Computed values

According to r2SCAN, the (100) SmAlGe2O7 surface (space group No. 14) has a surface energy of 1.09 J/m2.
At the r2SCAN+rVV10 level, the (001) Nb5Se2 surface (space group No. 139) shows a surface energy of 0.27 J/m2.